Calculated properties

At the rev-vdW-DF2//r²SCAN+rVV10 level, the reaction FC6H4NH2 → C6H5FN* + H* (by N-H scission) on a-Al2O3 (7.2 OH/nm²) (supercell area of 1.11 nm²) (remark: r2SCAN+rVV10 missed its lab check on barriers; one patch of a glass that a learned potential made; the slab has a lower form) shows an activation barrier relative to the adsorbed state of 1.13 eV and a transition-state energy relative to the separated reactants of -0.17 eV.
According to LDA, Nd-doped polar orthorhombic Hf0.5Zr0.5O2 (Pca2₁) with Nd on 12.5% of cation sites and charge-compensating vacancies on 3.12% of O sites (stress-free, one Hf14Zr14Nd4O62 SQS, monodomain, 1 = long axis, 3 = polarization direction with fluorite as the nonpolar reference) (remark: not checked against measurements) has a C44 of 71 GPa, a C55 of 67 GPa and a C66 of 97 GPa.
According to rev-vdW-DF2 with HSE06 band edges, interstitial Mn in β-Ga2O3 (C2/m) (with the pure elements as reservoirs) (remark: a lower state may be missing; an unsure finite-size correction; not checked against measurements) has a formation energy for EF in the middle of the band gap of 0.68 eV and a preferred defect charge q with the electron chemical potential at mid-gap of 4 e.
At the r2SCAN level, an O atom (bonded to 3 Ga at 1.88 to 1.94 Å) in am-InGaZnO4 (pristine structure from quench run 7) (remark: such values missed their lab check; a learned potential made the glass) shows a ¹⁷O C_Q of 6.16 MHz and an asymmetry ηQ of the quadrupole coupling tensor of 0.26.
At the transition-state theory on r²SCAN+rVV10 level, the reaction [C4H9S]* + HfCl4 → Cl* + [C4H9S]HfCl3 at a full inhibitor layer of butanethiol (bound by BuSH + OH* → C4H9S* + H2O; 4.1 per nm²) on Mo native oxide, modeled as a-MoO3 with 4.1 OH/nm² (1.46 nm² surface unit cell, gas-phase pressure of 10 Pa) (remark: not checked against measurements; from a constrained structure, not a true saddle; one patch of a glass that a learned potential made; the products lie above the transition state; the separated products may be too high; with estimated vibrations) shows a log10 of the site-normalised net rate (s⁻¹) at 150 °C, parallel reactions not considered of -8.5, a log10 of the site-normalised net rate (s⁻¹) at 250 °C, parallel reactions not considered of -7.0 and a log10 of the site-normalised net rate (s⁻¹) at 350 °C, parallel reactions not considered of -6.0.
At the r²SCAN+rVV10 level, the band of the scissor of SiH2 bonded to two Si (one mode per cell) at the reacting site before the step Cl* + H* → HCl(g) (with one atom from each of two neighbouring top atoms that aren't dimerised (SiH-Cl and SiH-H); each site atom also has an outer H) on Si (001) (2×1 phase, H-capped elsewhere) (simulation cell of 2.4 nm²) (remark: not checked against measurements; this method's intensities are noisy on Si and Ge, and weak ones by twofold or more) shows an absolute IR intensity A per cell (E-field perpendicular to the surface) of 17 km/mol.
At the B2GP-PLYP-D3(BJ)//ωB97X-D3(BJ) level, the gas-phase dissociation Mo(iPrCp)2H → Mo(iPrCp)H + iPrCp (remark: not checked against measurements; a ground state's spin is unsure) shows a D_0 of 5.29 eV.
According to r²SCAN+rVV10, one Kr atom in ordinary-density a-SiO2 constructed with a bond-switching algorithm (at the saddle point of the hop through one cell's limiting aperture, a ring window of 8 Si and 8 O atoms, centered 2.04 Å from the closest atom of the undeformed glass, nearest contact Kr–O 2.70 Å) (remark: the glass is a bond-switching model) has a rigid-host harmonic ω_max of the guest of 190 cm-1 and a harmonic vibrational frequency of the guest's 2nd highest mode with the glass atoms frozen of 90 cm-1.